Calculated properties

We ran SevenNet-l3i5 (machine-learned potential) on LaLuTa₂O₈ in C2, #5 and found that its V/N is 13.0 Å³ per atom.

When NaZnIrH₆ in F4̄3m, #216 is calculated with MACE-MPA-0 (machine-learned potential) (remark: without LO-TO splitting), the highest optical phonon frequency at Γ is 2123 cm⁻¹.

We ran PBEsol on Sr₂AuSb in Fm3̄m, #225 and found that its calculated bandgap energy is 0.49 eV.

We ran r2SCAN on Ra₂LaSbO₆ in R3̄, #148 (remark: doubtful) and found that its lowest zone-centre optic mode frequency (negative when imaginary) is 34.15 cm⁻¹, its average ε∞ is 4.063 and its static refractive index n(0) averaged over directions is 2.016.

We ran MS-PBEl on LaRu₂Sb₂ in I4/mmm, #139 and found that its V/N is 21.8 Å³ per atom.

When YMn₂O₆ in P3̄1m, #162 is calculated with SevenNet-0 (machine-learned potential), the GH is 57.30 GPa, the VRH Young's modulus is 150.7 GPa, the c11 is 234.4 GPa, the c12 is 108.4 GPa, the c13 is 93.99 GPa and the c33 is 174.3 GPa.

Experiment gives TaAl (phase not stated) a formation enthalpy of -19.2 kcal/mol (298 K). When TaAl in I41/amd is calculated with PBEsol, the E_f is -0.17 eV/atom.

When beta-NiMn (+4.5% uniaxial deformation along [001], cell otherwise fixed) is calculated with rMS-RPBEl, the electronic density of states near the Fermi level (within about 0.2 eV) is 0.480 states/eV per atom, the average Fermi velocity is 4.580 10⁵ m/s, the degree of spin polarisation around EF is -26.53 %, the largest atomic spin magnetic moment is 3.825 μ_B, the strain energy is 8.356 meV/atom and the uniaxial stress (tension positive) is 7.154 GPa.